First-principles data

Task: estimate the r2SCAN+rVV10//rev-vdW-DF2 result for the dissociation of adsorbed SiCl3OCH(CH3)2 into adsorbed CH3CH(CH3)O and SiCl3 on the Si-terminated C54 TiSi2(111) surface (remark: the same calculation in rev-vdW-DF2 missed its lab check; only an estimate, as no saddle converged).
Answer: activation barrier relative to the adsorbed reactant 1.46 eV and apparent activation barrier, referenced to the gas-phase reactant 0.87 eV

Q: What does r2SCAN with a full core hole give for an O atom (neighbours Ga at 1.84 Å (which has 4 O), Ga at 1.92 Å (4 O), In at 2.24 Å (5 O), In at 2.46 Å (6 O); 3.13 Å from the defect) at an O vacancy (charge +2; the missing O was bonded to 1 In, 1 Ga and 1 Zn; nearest metals Zn at 1.7 Å, In at 2.1 Å, Ga at 2.9 Å, Zn at 3.2 Å and Zn at 3.5 Å) in amorphous InGaZnO4 (cooled at 270 K/ps) (1 eV broadening, energy scale calibrated to ZnO's measured peak) (remark: such values missed their lab check; a learned potential made the glass; includes a lasting rearrangement of the glass)?
A: The E_onset (O K-edge, σ = 0.25 Mb) is 532.34 eV, the centroid energy of the O K-edge absorption spectrum between 528 and 548 eV is 538.69 eV, the oxygen K-edge absorption peak energy (1st of 4 peaks) is 534.7 eV, the absorption peak position E_peak at the O K edge (peak 2 of 4) is 537.1 eV, the energy position of peak 3 of 4 in the O K-edge absorption spectrum is 540.6 eV and the E_peak (O K-edge XAS, peak 4 of 4) is 545.1 eV.

Q: What does PBE0-D3(BJ)//ωB97X-D3(BJ) give for the reaction CHFClI(g) + e⁻ → CHFI⁺(g) + Cl⁻(g) + e⁻ (remark: not checked against measurements)?
A: The thermodynamic threshold (T = 0 K) is 8.01 eV.

Task: estimate the r2SCAN meta-GGA result for Si self-diffusion along the Σ9 (221)[1-10] symmetric tilt grain boundary in diamond-cubic Si (charge 0) (remark: not checked against measurements).
Answer: E_f(Si_i) 2.96 eV

Q: What does r2SCAN meta-GGA give for interstitial H in amorphous In-Ga-Zn oxide (In:Ga:Zn = 2:1:1) (charge -1, as a hydroxyl whose O is bonded to In at 2.19 Å, In at 2.28 Å, In at 2.47 Å, with the next O 2.27 Å from H) (remark: a learned potential made the glass; this method's wavenumbers just missed their lab check)?
A: The harmonic O–H stretch wavenumber is 3613 cm-1, the d(O–H) is 0.974 angstrom and the Bader charge of the hydrogen atom is 0.59 e.

Q: What does r2SCAN ΔSCF on r2SCAN+rVV10 geometries give for a C atom (bonded to H, 2 C and Ru; one of 4 alike) of intact adsorbed tricarbonyl(1,3-cyclohexadiene)ruthenium on clean TiN(100) slab (coverage 0.86 per nm²) (remark: not checked against measurements)?
A: The initial-state part of the C 1s shift (relative to C bonded to H, 2 C and Ru in gaseous Ru(chd)(CO)3, 1.43, 1.51 and 2.22 Å from its heavy neighbours, after adding the adsorbate-free surface's work function) is -0.73 eV.

Task: estimate the r2SCAN+rVV10 result for initially bare amorphous HfO2, after adsorbing 15.1 HCl per nm² (1.20 nm² cell) (remark: a rebuilt layer, which a real surface needn't reach; one patch of a glass that a learned potential made).
Answer: mean Bader charge before the modification, lifted surface O bonded to 1 H of the added atoms -1.36 e, mean Bader charge of lifted surface O bonded to 1 H from the added atoms, after modification -1.29 e, mean interatomic distance r(O–Hf) in the unmodified structure for back bonds that remain intact when surface O binds 1 added H and is lifted 2.258 angstrom and mean bond length after surface treatment for the retained back bonds to hafnium of a lifted surface oxygen atom binding 1 added H 2.063 angstrom

Task: estimate the rev-vdW-DF2 result for PF2* → PF* + F* on Ru(0001) (remark: not checked against measurements).
Answer: Δ_rE for separately adsorbed species -0.20 eV

Task: estimate the HSE06 hybrid DFT result for As(O) in magnesium oxide.
Answer: distance between As and its nearest neighbor O in the +5 charge state 1.74 angstrom, distance of the As atom from the lattice site, charge +5 1.41 angstrom, distance between As and its nearest neighbor O in the +4 charge state 1.77 angstrom, distance of the As atom from the lattice site, charge +4 1.50 angstrom, distance between As and its nearest neighbor O in the +3 charge state 1.83 angstrom and distance of the As atom from the lattice site, charge +3 1.43 angstrom

Task: estimate the HSE06 on r2SCAN geometries result for an O atom (bonded to 4 In at 2.07 to 2.32 Å) in amorphous oxide with a metal composition of In:Ga:Zn = 2:2:1 (defect-free, quenched sample 7) (remark: such values missed their lab check; a learned potential made the glass).
Answer: ¹⁷O quadrupole coupling constant (C_Q) 1.57 MHz

Task: estimate the ωB97M-V/SMD//B3LYP-D4 result for the aqueous oxidation of the Si-As bond of SiH2(OH)-AsH2 (a cluster model of arsenic-doped silicon) by H2O2 (3 further explicit waters, etchant at 1 mol/L, multistep oxidation) (remark: this method missed its lab check).
Answer: Gibbs energy of activation at 25 °C taken as the largest increase from the reactants or any preceding minimum 104.1 kJ/mol, log10 of the Eyring rate constant per bond (s⁻¹) at 25 °C and 1 M etchant -5.4 and log k_2 (Eyring, per bond, k_2 in M⁻¹ s⁻¹, 25 °C, infinite dilution) -5.4

Task: estimate the r2SCAN+rVV10 result for the reaction AlMe3 → AlMe2* + Me* (AlMe3 = trimethylaluminium) at a full inhibitor layer of acetic acid (bound by AcOH + OH* → C2H3O2* + H2O; 5.4 per nm²), less one molecule per cell, on amorphous Al2O3 with 7.2 OH per nm² (1.11 nm² cell) (remark: not checked against measurements; one patch of a glass that a learned potential made; other bonds change too; the reference layer relaxed to a lower form; the slab has a lower form).
Answer: E(adsorbed products) − E(separated reactants) 0.28 eV

Q: What does r2SCAN+rVV10 give for C interstitial impurity inside a free-standing trigonal-prismatic (2H) WS2 monolayer (remark: the same atoms are lower as another defect; not checked against measurements)?
A: The formation energy when neutral (from graphite) is 5.04 eV.

Q: What does RPBE//rev-vdW-DF2 give for Ta(NH3)Cl4* dissociation to Ta(NH2)Cl4* + H* over ε-TaN(10-11) with N termination (remark: this method puts whole depositions too far uphill; a bond is so stretched that an adsorbate may be little more than its pieces)?
A: The Δ_rE for separately adsorbed species is -0.60 eV.

Q: What does r2SCAN+rVV10//rev-vdW-DF2 give for the reaction RhCl(PF3)2* + Si* → Rh(PF3)2* + SiCl* on Si-terminated MnP-type RhSi(011) (axes b < a < c) (remark: this method puts whole depositions too far uphill)?
A: The Δ_rE for separately adsorbed species is -0.24 eV.

Q: What does RPBE on rescaled r2SCAN geometries give for a freestanding 0.23 nm (110) film of tungsten disilicide (space group I4/mmm, No. 139) (1 atomic layer) (remark: not checked against measurements)?
A: The energy ΔE above the bulk crystalline phase (T = 0 K) is 1.641 eV atom⁻¹ and the excess energy normalized by the nominal surface area at 0 K is 2.18 J/m^2.

Q: What does r2SCAN+rVV10//rev-vdW-DF2 give for Al(CH3)I2* dissociation to AlI2* + CH3* on Al3Ta(110)-Al (remark: the same calculation in rev-vdW-DF2 missed its lab check; the saddle has no imaginary mode on a rigid slab)?
A: The activation barrier relative to the adsorbed reactant is 0.67 eV and the apparent activation barrier, referenced to the gas-phase reactant is -1.64 eV.

Task: estimate the r2SCAN meta-GGA result for Al on Hf's site in HfSiO4 (space group I41/amd).
Answer: number of singly occupied orbitals in the +1 charge state 0.0, number of singly occupied orbitals in the 0 charge state 1 and number of singly occupied orbitals in the -1 charge state 0.0

Q: What does r2SCAN+rVV10 give for the reaction Si-Si + NH3 → Si-NH2 + H-Si of one molecule with one Si-Si bond in a-SiC:H (42 at.% H, Si40C44H60) (at one 2.39 Å bond picked for a low product, with the attacked Si bonded to 1 H, 2 C and 1 Si, and the leaving Si to 2 C and 2 Si at angles of 95°, 115° and 130° to the bond) (remark: the glass is a bond-switching model)?
A: The ZPVE contribution to the reaction energy ΔE_r (w.r.t. the gas-phase reactant and guest-free glass) is 0.01 eV.

Q: What does r2SCAN+rVV10//rev-vdW-DF2 give for SiBrI3* on Si-terminated NbSi2(10-12) (remark: the same calculation in rev-vdW-DF2 missed its lab check)?
A: The chemisorption or physisorption energy (negative if bound) is -0.80 eV and the formation energy with HBr(g), SiH4(g), HI(g) and H2(g) as reference species is -3.64 eV.

Q: What does PBE0-D3(BJ)/SMD//B3LYP-D4 with 12 explicit outer waters give for the aqueous equilibrium [Zn(H2O)6]²⁺ + C2H6O2 ⇌ [Zn(C2H6O2)(H2O)4]²⁺ + 2 H2O (ligand, in any protonation state: ethylene glycol) (remark: the same calculation in ωB97M-V/SMD missed its lab check; the method's mean absolute error on like measurements is 2.2 log units)?
A: The common logarithm of the equilibrium binding constant at 25 °C is 2.3.

Q: What does HISS give for a vacancy of N in Si2N2O (space group Cmc21) (net spin 0 μB at charge +1 and 1 μB at charge 0) (remark: the same atoms are lower as another defect)?
A: The generalized coordinate change ΔQ, charge states +1/0 is 3.14 amu^½ Å and the peak atomic displacement for the +1/0 charge-state pair is 0.38 angstrom.

Task: estimate the optB88-vdW//r2SCAN+rVV10 result for the reaction OctSH → C8H17S* + H* (by S-H scission, opening one of the surface's Si-O bonds; OctSH = 1-octanethiol) on methylated amorphous SiO2 with 2.8 × 10¹⁴ Si-CH3/cm² and 1.4 × 10¹⁴ OH/cm² (SiOCH model) (2.90 nm² cell) (remark: not checked against measurements; one patch of a glass that a learned potential made; the slab may have a lower form).
Answer: E(adsorbed products) − E(separated reactants) -0.69 eV

Q: What does r2SCAN+rVV10 give for single Au atom on freestanding pristine monolayer SnS2 in the 1T phase (where it lands, in a periodic sheet of 48 atoms) (remark: the spin state depends on the k-mesh)?
A: The HOMO energy relative to the vacuum level on the atom's side is -5.46 eV and the ε_LUMO relative to E_vac on the atom's side is -5.25 eV.